Calculated properties

Crystal & System & Theory & Remark & Fermi contact term a$_{iso}$ for ⁶⁷Zn [MHz] & Principal ⁶⁷Zn hyperfine coupling constant of smallest magnitude [MHz] & ⁶⁷Zn hyperfine coupling A$_{yy}$ (intermediate-magnitude principal value) [MHz] & ⁶⁷Zn hyperfine coupling A$_{zz}$ (largest-magnitude principal value) [MHz] \\
\hline
a-InZnO (In:Zn = 1:5) & Zn atom (neighbours O at 1.93, 1.95 and 2.02 Å; H at 1.75 Å; nearest metal Zn at 2.67 Å; 1.75 Å from the defect) at an O vacancy with one H 3.3 Å away (charge 0; as H on metal; the missing O was bonded to 4 Zn; the metals nearest to the vacant site are In at 1.8 Å, Zn at 2.0 Å, Zn at 2.1 Å, In at 2.5 Å and Zn at 3.4 Å) & LAK on r²SCAN geometries & not checked against measurements; a learned potential made the glass; it may ionize in a larger cell; the isotropic part lacks core polarization; this form is never the stable one in HSE06 & -14.7 & -11.8 & -15.4 & -16.9 \\